{"formula": "trigonal CaBePH", "sg": "P3m1", "xc": "SevenNet-0 (machine-learned potential)", "minimum optical phonon frequency ω_min at the Γ point (imaginary modes negative) [1/cm]": 182.7}